According to r2SCAN meta-GGA, LaAu9Bi2 [R-3m, rhombohedral] has a compression modulus of 112 GPa.